| Formula | Symmetry | System | Functional | Remark | Result |
|---|---|---|---|---|---|
| IGZO (InGaZnO4) | P2/m | F interstitial defect, with its cations ordered, net spin 1 μB at charge 0 and 0 μB at charge -1 | DD-r2SCAN | such values missed their lab check | structural relaxation energy of the q = 0 state from the atomic positions of the q = -1 state 1.19 eV; structural relaxation energy of the q = -1 state from the atomic positions of the q = 0 state 1.95 eV |
| organosilicate glass (SiCOH) with CH2 as a quarter of its bridges (modelled as Si32C16O48H32) | - | reaction Si-C + H2 → Si-H + H-C of one molecule with one Si-C bond, lowest found in a search over such bonds | rev-vdW-DF2 on r2SCAN+rVV10 geometries | the same calculation in r2SCAN+rVV10 missed its lab check on reaction energies; the glass is a bond-switching model | ΔE_r with respect to the isolated gas molecule and the empty glass host (exothermic if < 0) -0.11 eV |
| ZB Ga0.75Sc0.25N containing 16.7% lanthanum (cation basis) | - | stress-free, one quasi-random Ga28Sc12La8N48 cell | r2SCAN+rVV10 | not checked against measurements | energy above the wurtzite phase 48.7 meV per formula unit |
| nickel monoaluminide (NiAl) | Pm-3m | freestanding 0.72-nm-thick (100)-oriented thin film, 5 atomic layers, both faces Al-terminated, with 6.1 F atoms/nm² adsorbed in an ordered layer on the top face, 300 K, current along [011] | RPBE on rescaled r2SCAN geometries | not checked against measurements | ballistic Landauer conductance per unit width at μ − E_F = -0.2 eV 8.94 G₀/nm; ballistic Landauer conductance per unit width at μ − E_F = -0.1 eV 8.50 G₀/nm; ballistic Landauer conductance per unit width at μ − E_F = +0.1 eV 8.65 G₀/nm; ballistic Landauer conductance per unit width at μ − E_F = +0.2 eV 9.27 G₀/nm |
| SiMe2(NMe2)2 adsorbed on β-Si3N4(0001) with 6.0 F and 6.0 NH per nm² | - | coverage 0.67 per nm², intact | r2SCAN+rVV10 | not checked against measurements | binding energy to the surface (negative if bound) -0.53 eV |
| monoclinic hafnium oxide | - | Ta substituting for Hf, net spin 1 μB at charge 0 and 2 μB at charge -1 | HISS | such barriers missed their lab check, and real ones can be far lower | height of the crossing point above the initial-state minimum in the configuration coordinate diagram, electron capture at q = 0 0.01 eV; Marcus barrier for electron capture in charge state 0 0.01 eV |
| α-cristobalite SiO2(101) with 4.9 single silanols per nm² | - | etch step (*CH2)(*O)2SiF + H2O(g) → (*CH2)(*O)SiF(OH) + *OH (H2O breaking the Si-O back bond; CH2 in place of one of the site's O neighbours), 1.63 nm² cell | r2SCAN+rVV10 | - | Si-O distance at the transition state (a bond that the reaction forms) 1.77 Å; O-H distance at the transition state (a bond that the reaction forms) 1.44 Å; scissile O–H bond length in the transition structure 1.07 Å; scissile Si–O bond length in the transition structure 2.14 Å; lower bound on the imaginary frequency of the transition state 451 cm⁻¹ |
| a-InGaZnO (In:Ga:Zn = 1:1:2) with one O atom replaced by F | - | at an O site originally bonded to Zn at 1.92 Å, Zn at 1.95 Å, In at 2.11 Å | DD-PBE0 | a learned potential made the glass; not checked against measurements; one site in one model | reaction energy for filling the oxygen vacancy with ½F2 (charge state 0 → +1, Fermi level at the CBM, negative if favorable) -3.77 eV; reaction energy for filling the oxygen vacancy with ½F2 (charge state +2 → +1, Fermi level at the CBM, negative if favorable) -4.82 eV |
| single O atom inserted into amorphous MoN | - | mean over cells, without zero-point energy | PBEsol on rescaled r2SCAN geometries | not checked against measurements; a most stable site has a host atom moved to another place, and a lower one may have been missed; a learned potential made the glass | absorption energy per atom at the most stable site relative to triplet-state O2 gas -3.09 eV |
| GeHCl + F⁻ channel of DEA to gaseous GeHFCl | - | - | B2GP-PLYP-D3(BJ)//ωB97X-D3(BJ) | not checked against measurements | thermodynamic energy threshold E_thr at 0 K 0.47 eV |
| formation of W(OH)2Cl4 from WOCl4 and H2O via gas-phase addition | - | - | transition-state theory with Eckart tunneling on PBE0-D3(BJ)//ωB97X-D3(BJ) | not checked against measurements; may be far slower at low pressure | log10 rate constant (cm3 molecule-1 s-1, 100 °C, high-P limit) -24.4; log10 rate constant (cm3 molecule-1 s-1, 200 °C, high-P limit) -22.2; log10 rate constant (cm3 molecule-1 s-1, 300 °C, high-P limit) -20.6; log10 rate constant (cm3 molecule-1 s-1, 400 °C, high-P limit) -19.5 |
| dissociative attachment of a free electron to TiOF2 (gas phase, products TiOF⁻ and F) | - | - | PBE0-D3(BJ)//ωB97X-D3(BJ) | not checked against measurements; a ground state's spin is unsure | thermodynamic energy threshold E_thr at 0 K 4.74 eV |
| three-coordinate Ge site (all three neighbors Si) close to the interface in SiO2-covered unstrained Si0.75Ge0.25(001) | - | 0.6 Å into the Si0.75Ge0.25 from interface 2 | HSE06 | one site in one model; this method failed its lab check on Si and SiC | vertical charge transition level above the Si0.75Ge0.25 VBM (charge 0 → -1) 0.84 eV; E_relax after vertical transition (0 → -1) 0.52 eV; configuration coordinate displacement ΔQ for the 0/-1 transition 4.3 amu^½ Å |
| wurtzite Al0.75Sc0.25N doped with 8.33% La on the cation sites | - | (0001) film at 0% biaxial strain, one quasi-random Al32Sc12La4N48 cell | r2SCAN | not checked against measurements | √(C_33^D/ρ) 8.45 km s⁻¹ |
| amorphous Ga-Zn mixed oxide with a molar Ga-to-Zn ratio of 5:1 | - | H atom (neighbours Ga at 1.64 Å (which has 3 O), Ga at 1.94 Å (4 O); nearest O at 2.60 and 2.78 Å) at an O vacancy holding one H (charge +1; as H on metal; the missing O was bonded to 2 Ga and 1 Zn; nearest metals Ga at 1.9 Å, Ga at 2.0 Å, Ga at 3.2 Å, Ga at 3.3 Å and Zn at 3.5 Å) | HSE06 on r2SCAN geometries | such values missed their lab check, which had only other elements; a learned potential made the glass | ²H quadrupolar coupling constant (C_Q) 0.073 MHz; electric field gradient asymmetry parameter 0.14 |
| free-standing (110)-cut membrane of rutile-structured TiO2 (P42/mnm) comprising 4 cationic layers | - | 2×1 cell, with 2 × (O added as a peroxide) on each face per 38 Å² cell | r2SCAN on r2SCAN+rVV10 geometries | not checked against measurements | surface formation energy (mean of both faces, relative to the crystal and free O2 at 0 K) 1.45 J/m^2; reaction energy per O added to the bare film as a peroxide from O2 (negative if favourable) 1.016 eV; absolute value of the vacuum-level discontinuity across the film 0.00 eV |
| sinoite (disilicon dinitride oxide) | - | O-vacancy pair (O_N–V_Si), charge -2, spin 1/2, about C1 symmetry, nucleus: N with 2 Si at 1.66 Å, with the most spin | HSE06 | - | smallest-magnitude principal value of the ¹⁴N hyperfine tensor 6.20 MHz; nitrogen-14 hyperfine interaction tensor eigenvalue with the middle absolute value 7.64 MHz; largest-magnitude principal value of the ¹⁴N hyperfine tensor 105 MHz; part of the ¹⁴N hyperfine constant a_iso due to core-electron spin polarization -32.4 MHz |
| Si dangling-bond defect of the N_2O≡Si type near the interface of Si4O5N2 on Si(001) | - | 1.9 Å into the amorphous Si4O5N2 from interface 1, total charge +1, reaction: Si-H + H on an anion → bare Si + H2 | HSE06 | one path at one site in one model; the bonds that change differ from those named; not checked against measurements | E_a,rev 1.12 eV |
| the reaction AlHCl2* → AlHCl* + Cl* on W(110) | - | - | optB88-vdW//rev-vdW-DF2 | this method puts whole depositions too far uphill | energy change of the surface reaction, each species adsorbed on its own -0.31 eV |
| clean Mo(110) | - | MoOCl4 adsorbed on a full inhibitor layer of ethanol (bound by EtOH → C2H5O* + ½ H2; 5.9 per nm²), less one molecule per cell,, 1.54 nm² cell, gas at 10 Pa | transition-state theory on r2SCAN+rVV10 | not checked against measurements; the adsorbed precursor is ionized, so this holds only at about one per cell; the reference layer relaxed to a lower form; with estimated vibrations | log10 of the fractional coverage of physisorbed or chemisorbed intact molecules in equilibrium with the gas at 400 °C, not counting reactions 0.0 |
| acac(ads) + NH3(ads) → Hacac(ads) + NH2(ads) on Ir(111) | - | Hacac: acetylacetone (enol), acac: acetylacetonate | r2SCAN+rVV10//rev-vdW-DF2 | not checked against measurements | energy change of the surface reaction, each species adsorbed on its own 0.37 eV |
| adsorbed P2 on Si-terminated tetragonal WSi2(112) | - | - | rev-vdW-DF2 | the surface itself rearranges | net atoms-in-molecules (AIM) charge of the adsorbate -1.30 e; ΔΦ upon adsorption (1 adsorbate per 1.24 nm²) -0.01 eV; highest unscaled harmonic adsorbate frequency ω_max 387 cm⁻¹ |
| the gas-phase dissociation Hf(NMe2)2(OH)2 → Hf(NMe2)2(OH) + OH | - | - | ωB97M-V//ωB97X-D3(BJ) | not checked against measurements | dissociation energy at 0 K 5.76 eV |
| BBr3(CO)⁺ → CO⁺ + BBr3 (gas phase) | - | - | ωB97M-V//ωB97X-D3(BJ) | not checked against measurements | fragmentation energy at 0 K 4.41 eV |
| gaseous SiMe3(vinyl) | - | name: vinyltrimethylsilane | ωB97M-V//ωB97X-D3(BJ) | not checked against measurements | vertical IE 9.71 eV; adiabatic ionization potential 9.09 eV |
| normal O site near the interface of an amorphous HfO2 film on amorphous InGa3Zn2O8 | - | 0.9 Å into the amorphous HfO2 from interface 2, total charge +1, reaction: O-H → H on another O, sought towards the channel's middle | r2SCAN | one path at one site in one model; the reactants have a lower arrangement; not checked against measurements | activation energy of the forward reaction 0.49 eV; reaction energy (negative = exothermic) -0.18 eV |
| amorphous In-Ga mixed oxide with a molar In-to-Ga ratio of 1:2 | - | O atom (bonded to 1 In and 2 Ga; 3.46 Å from the defect) at interstitial H (charge -1; as H on metal; nearest metals Ga at 1.5 Å, Ga at 2.2 Å, Ga at 2.8 Å, Ga at 3.1 Å and Ga at 3.7 Å) | r2SCAN | such values missed their lab check; a learned potential made the glass; usually not the lowest form at this charge; includes a lasting rearrangement of the glass | ¹⁷O QCC (C_Q) 5.45 MHz; electric field gradient asymmetry parameter 0.86 |
| clean molybdenum (110) versus OH-terminated amorphous SiO2 (4.1 OH/nm²) | - | initial uptake of bis(diethylamino)silane after the inhibitor aniline (100 Pa; a full layer wherever it stays), precursor at 10 Pa | transition-state theory on optB88-vdW//r2SCAN+rVV10 (no better than guessing on published processes) | r2SCAN+rVV10 missed its lab check on sticking probabilities; first steps on ideal surfaces, not a film's selectivity; one patch of a glass that a learned potential made; the reference surface relaxed to a lower form; the slab has a lower form; this approach missed its lab check on selectivity; uptake on Mo(110) may be too high | log10 of the ratio of the uptake rate on Mo(110) to that on SiO2 at 150 °C -16.6; log10 of the ratio of the uptake rate on Mo(110) to that on SiO2 at 250 °C -14.8; log10 of the ratio of the uptake rate on Mo(110) to that on SiO2 at 350 °C -13.3 |
| gas-phase reaction Cu(acnac) → Cu + acnac | - | acnac: 4-methylamino-3-penten-2-onato | ωB97M(2)//PBE0-D3(BJ) | not checked against measurements | ΔH_diss(298 K) of the bond 362.6 kJ/mol |
| Al(CH3)Br2(a) → Al(CH3)Br(a) + Br(a) on Al3Sc(111)-Al/Sc | - | - | r2SCAN+rVV10//rev-vdW-DF2 | the same calculation in rev-vdW-DF2 missed its lab check | reaction barrier measured from the adsorbed reactant 0.12 eV; apparent activation energy relative to the gas-phase reactant -1.85 eV |
| gas-phase reaction Te(CF3)Cl → TeCl + CF3 | - | - | CCSD(T)//PBE0-D3(BJ) | spin-orbit coupling is treated only roughly | ΔH_diss(298 K) of the bond 201.8 kJ/mol |
| zinc blende boron phosphide | - | Ti interstitial defect | r2SCAN with HSE06 band edges | a lower state may be missing; such peaks were too low in GaN | luminescence peak if a centre of charge +2 captures an electron radiatively 1.46 eV |